{"compound": "orthorhombic Ho3Cu4Ge4", "space_group": "Immm", "method": "r²SCAN", "400–700 nm absorption cross section per volume of a sphere in water in the small-particle limit [μm²/μm³]": 11, "700–1350 nm absorption cross section per volume of a sphere in water in the small-particle limit [μm²/μm³]": 5.1}
{"compound": "RbGd(SO4)2", "space_group": "P2/c", "method": "r²SCAN", "magnetic moment per atom [μB per atom]": 0.58}
{"compound": "tetragonal BaAg2GeS4", "space_group": "I-42m", "method": "r²SCAN", "effective mass of conduction electrons within the a–b plane [m₀]": 0.21, "m_e* along c [m₀]": 0.34}
{"compound": "tetragonal Ag3Au12Sn", "space_group": "P4/mmm", "method": "r²SCAN", "interband ε_2 at 3 eV": 7.8, "interband ε_2 at 5 eV": 4.7}
{"compound": "tetragonal Sr2IrAu3Sn4", "space_group": "P-4m2", "method": "r²SCAN", "spectral reflectance R(λ) at 450 nm [%]": 42, "spectral reflectance R(λ) at 550 nm [%]": 52, "spectral reflectance R(λ) at 633 nm [%]": 60, "spectral reflectance R(λ) at 650 nm [%]": 61}
{"compound": "Sc4Ni2RhGa", "space_group": "R-3m", "method": "r²SCAN", "zz component of the Ga electric-field-gradient tensor in its principal axis system [×10²¹ V/m²]": -0.80, "η of the EFG at Ga": 0.00, "size of the Ga NMR quadrupolar coupling C_Q [MHz]": 3.29, "highest ν_NQR(Ga) [MHz]": 1.64}
{"compound": "K3BiTe3", "space_group": "P213", "method": "r2SCAN shifted to the HSE06 gap + spin-orbit coupling", "linear absorption coefficient (direct transitions, 589 nm) [per μm]": 20, "ideal solar cell efficiency for a 0.5 μm thick absorber with direct absorption only [%]": 25.8}
{"compound": "triclinic CsAsBrF3", "space_group": "P-1", "method": "r²SCAN", "m_e* (DOS) [m₀]": 9.0, "effective density of states in the conduction band at 300 K [cm⁻³]": 6.7e+20, "energy offset of the second conduction band from the first [eV]": 0.01, "hole mass [m₀]": 8.0, "m_h* (DOS) [m₀]": 11, "effective DOS N_v (T = 300 K) [cm⁻³]": 9e+20}